Calculated properties

Task: estimate the vdW-DF2 result for Ir<sub>2</sub>Ti<sub>2</sub>La in I4/mmm, No. 139.
Answer: theoretical VBM–CBM gap 0.00 eV

Q: What does WC give for TlRbSe in R3m, No. 160 (on the lattice of RbTlS)?
A: The theoretical direct gap E<sub>g</sub>,dir is 1.517 eV.

Task: estimate the DFT (LDA) result for ordered BaSi<sub>0.5</sub>Ge<sub>0.5</sub> in Amm2, No. 38.
Answer: near-Fermi-level density of states (DOS, window half-width ≈ 0.2 eV) 0.342 states/eV per atom

Task: estimate the MACE-MPA-0+D3(BJ) (machine-learned potential) result for SeO<sub>2</sub> (selenium(IV) oxide) in P4<sub>2</sub>/mbc, No. 135 (-2% biaxial strain in the (001) plane).
Answer: minimum optical phonon frequency ω<sub>min</sub> at the Γ point (imaginary modes negative) 16.32 cm^-1

Task: estimate the DFT-HSE06 result for Ga<sub>2</sub>Au<sub>2</sub>Se<sub>3</sub>Te in C2, No. 5.
Answer: E<sub>form</sub> -0.40 eV/atom

Task: estimate the DFT-PBEsol result for AgPt<sub>3</sub>PdSr in R3m, No. 160.
Answer: near-Fermi-level density of states (DOS, window half-width ≈ 0.4 eV) 0.577 states/eV per atom, Voigt–Reuss–Hill shear modulus 58.86 GPa, E<sub>VRH</sub> 156.3 GPa, max. Γ phonon freq. (computed cell) 247.2 cm^-1, formation energy referenced to the F-43m phases of SrPd<sub>4</sub>Ag and SrPt<sub>4</sub>Ag -3.840 meV/atom and VRH Poisson's ratio 0.328

Task: estimate the DFT (LDA) result for AlZnTa<sub>2</sub> in I4/mmm, No. 139.
Answer: volume 15.6 Å³/atom

Q: What does HLE16 give for VCu<sub>2</sub>LiSe<sub>2</sub>S<sub>2</sub> in P2, No. 3 (remark: doubtful)?
A: The hole effective mass (harmonic mean over directions) is 1.066 m_0.

Q: What does PET-OMAD-S (machine-learned potential) give for Au<sub>2</sub>YSi<sub>2</sub> in I4/mmm, No. 139?
A: The Voigt–Reuss–Hill shear modulus is 45.38 GPa, the E<sub>VRH</sub> is 121.2 GPa, the C11 is 180.1 GPa, the C12 is 70.39 GPa, the C13 is 103.1 GPa and the C33 is 199.9 GPa.

Task: estimate the DFT-r2SCAN result for ordered Sn<sub>0.5</sub>Si<sub>0.5</sub>S<sub>2</sub> in I-4, No. 82 (remark: doubtful).
Answer: κ<sub>ph</sub> ∥ c at room temperature 6.823 W m-1 K-1

Task: estimate the PBEsol0+SOC result for SnZn<sub>2</sub>GeN<sub>4</sub> in I-4, No. 82 (+0.5% uniaxial strain along [001]).
Answer: theoretical VBM–CBM gap 2.61 eV

Task: estimate the DFT (LDA) result for Pb<sub>4</sub>S<sub>2</sub>SeTe in Cm, No. 8 (remark: doubtful: the gap is so narrow that the bands may be inverted).
Answer: electron effective mass 0.11 m_0

Q: What does TM give for AgAcOTe in P4/nmm, No. 129?
A: The theoretical VBM–CBM gap is 1.53 eV.

Q: What does DFT-HSE06 give for CrGa2S4 in P-3m1 (+0.75% biaxial strain in the (0001) plane)?
A: The theoretical VBM–CBM gap is 0.00 eV.

Task: estimate the PBEsol+D3(BJ) result for GeAs (germanium arsenide) in C2/m, No. 12.
Answer: near-Fermi-level density of states (DOS, window half-width ≈ 0.4 eV) 0.075 states/eV per atom

Task: estimate the DFT-PBEsol result for CaIrAu in Imma.
Answer: incompressibility 137 GPa